Simulation summary

DFT-r2SCAN predicts that NbTa11 [Cmmm] has a N(EF) including spin-orbit coupling of 1.28 per eV per atom and a binding energy per atom relative to free atoms (SOC included) of 7.42 eV/atom.

DFT-r2SCAN predicts that ordered Zr0.5Ti1.5Ru [P4/mmm] has an imaginary part of the interband dielectric function at 3 eV of 26 and an imaginary part of the interband dielectric function at 5 eV of 11.

DFT-r2SCAN gives Au3PtLa3 [C2/m] an average QTAIM atomic volume of La of 22.8 Å^3, an average QTAIM atomic volume of Pt of 25.5 Å^3 and an average QTAIM atomic volume of Au of 29.7 Å^3.

r2SCAN+SOC gives CuBi2SbSe5 [Cmc2_1] an energy separation of the spin-split valence bands of 14 meV, an α (VB spin splitting) of 0.27 eV Å, a SOC-induced conduction-band spin splitting of 310 meV and a k-linear conduction-band spin-splitting coefficient of 1.2 eV Å.

DFT-HSE06 gives C11H12O5S [P-1] a theoretical min. direct gap of 4.11 eV and a theoretical band gap including spin-orbit coupling of 4.11 eV.

DFT-r2SCAN gives SrHfTiIr2 [I-4m2] a resistivity × MFP, worst axis of 26.3 ×10⁻¹⁶ Ω m².

r2SCAN+rVV10 predicts that MoNa6Br12 [R-3] has an atomic volume of 30 A^3/atom.

DFT-r2SCAN predicts that A15 Cr3Si has a Cr-site Vzz of 1.49 ×10²¹ V/m², an EFG asymmetry parameter η at the Cr site of 0.11, a Cr quadrupolar coupling magnitude of 5.42 MHz, a highest Cr NQR frequency of 2.72 MHz, a Si-site Vzz of 0.14 ×10²¹ V/m² and an EFG asymmetry parameter η at the Si site of 0.00.

DFT-r2SCAN predicts that Ga4SrO7 [C2/c] has a shear modulus of elasticity of 37.5 GPa, a modulus of elasticity of 100 GPa, a Poisson ratio (ν) of 0.34, a crystal density of 4.65 g/cm^3, a modulus of hydrostatic compression of 102 GPa and an AU of 0.78.

r2SCAN+U gives TiCr4La4BaO15 [C2/c] a Ba-site Vzz of -2.38 ×10²¹ V/m², an EFG asymmetry parameter η at the Ba site of 0.05, a Ba quadrupolar coupling magnitude of 13.6 MHz, a highest Ba NQR frequency of 6.80 MHz, a Ti-site Vzz of -3.11 ×10²¹ V/m² and an EFG asymmetry parameter η at the Ti site of 0.45.

DFT-r2SCAN gives SrSc2Ga4 [Immm] an intensity reflection coefficient at 450 nm of 40 %, an intensity reflection coefficient at 550 nm of 41 %, an intensity reflection coefficient at 633 nm of 45 % and an intensity reflection coefficient at 650 nm of 46 %.

DFT-r2SCAN predicts that InTiZr2O [P4/mmm] has a resistivity × MFP, worst axis of 31.9 ×10⁻¹⁶ Ω m² and a degree of transport spin polarisation of 49 %.

r2SCAN+U predicts that CrIn2ZnF6 [I4/mmm] has an onset of opposite-spin states below the top of the valence band of 1.44 eV and an absolute difference between majority- and minority-spin CBM energies of 0.09 eV.

DFT-r2SCAN gives AgPt9Rh2 [P4/mmm] a density of electronic states at εF of 1.35 per eV per atom.

DFT-r2SCAN gives CaLa2Zn4Si4 [Immm] a shear modulus of elasticity of 55.1 GPa, a modulus of elasticity of 134 GPa, a Poisson ratio (ν) of 0.22, a crystal density of 5.17 g/cm^3, a modulus of hydrostatic compression of 79.1 GPa and an AU of 0.24.

DFT-r2SCAN predicts that Sc3Te [P2_1/m] has an average QTAIM atomic volume of Sc of 20.0 Å^3 and an average QTAIM atomic volume of Te of 37.5 Å^3.

DFT-r2SCAN predicts that Ca3CdN [Pm-3m] has a Ca-site Vzz of -8.60 ×10²¹ V/m², an EFG asymmetry parameter η at the Ca site of 0.00, a Ca quadrupolar coupling magnitude of 8.49 MHz, a highest Ca NQR frequency of 1.82 MHz, a Cd-site Vzz of 0.00 ×10²¹ V/m² and a N-site Vzz of 0.00 ×10²¹ V/m².

r2SCAN+rVV10 gives Nb3AtBr7 [P3m1] an in-plane electron effective mass m*ab of 5.3 mₑ and an effective mass of electrons along the crystallographic c axis of 11 mₑ.

r2SCAN+rVV10 gives RhSeCl [P3m1] a CBM effective mass of 1.10 mₑ.

r2SCAN+U gives TiNpFeO6 [P4_2nm] an energy separation to the next valence band of the same spin of 0.86 eV.

DFT-HSE06 gives Fe2Pd6Ge [Fmmm] a theoretical band gap of 0.0 eV.

DFT-r2SCAN gives RhSrGe2Si [I4mm] a theoretical band gap of 0.0 eV.

r2SCAN+rVV10 shifted to the HSE06 gap gives C9H16O5Si2 [C2/c] a n (λ = 589 nm, E at 22° to a) of 1.58, a refractive index at 589 nm at 36° to the c axis of 1.61 and a refractive index nb at 589 nm of 1.63.

DFT-r2SCAN gives Cu5Ge2 [R3m] an absorption cross section per particle volume (C_abs/V) for a small sphere immersed in water, 400 to 700 nm of 20 μm²/μm³ and an absorption cross section per particle volume (C_abs/V) for a small sphere immersed in water, 700 to 1350 nm of 2.7 μm²/μm³.

DFT-r2SCAN gives SrHg2Sn2 [C2/m] a ħω_p of 2.89 eV, an rms band velocity at the Fermi level of 6.81 ×10⁵ m/s, a product of electrical resistivity ρ and carrier mean free path λ of 41.8 ×10⁻¹⁶ Ω m², a minimum plasma energy ħω_p of 2.48 eV, a Drude plasma energy (maximum over directions) of 3.17 eV and a resistivity scaling figure of merit ρλ for the best axis of 33.7 ×10⁻¹⁶ Ω m².

DFT-r2SCAN gives Mn2NiZnN [P4/mmm] a N-site Vzz of 1.85 ×10²¹ V/m², an EFG asymmetry parameter η at the N site of 0.82, a N quadrupolar coupling magnitude of 0.914 MHz and a highest N NQR frequency of 0.873 MHz.

DFT-r2SCAN gives Co6Mn2C [Fm-3m] a NN Co–C separation of 1.87 Å and a NN Mn–Co separation of 2.57 Å.

DFT-r2SCAN predicts that Pd6La2GeB [R-3m] has a shear modulus of elasticity of 38.1 GPa, a modulus of elasticity of 104 GPa, a Poisson ratio (ν) of 0.36, a crystal density of 9.01 g/cm^3, a modulus of hydrostatic compression of 123 GPa and an AU of 0.41.

DFT-r2SCAN gives AuMg2LaGe [I4mm] a formation energy per atom of -0.7 eV/atom.

DFT-r2SCAN gives Pd4Eu2LiSi3 [P-4m2] a Eu quadrupolar coupling magnitude of 105 MHz and a highest Eu NQR frequency of 31.4 MHz.

DFT-r2SCAN gives DyCeS3 [Pnma] a Ce local moment (Dy 4f moments not included) of 0.97 μB.

DFT-r2SCAN predicts that AgCu8 [Immm] has a real part of the dielectric constant at a wavelength of 633 nm of -11 and a dielectric loss factor ε″ at 633 nm wavelength of 7.8.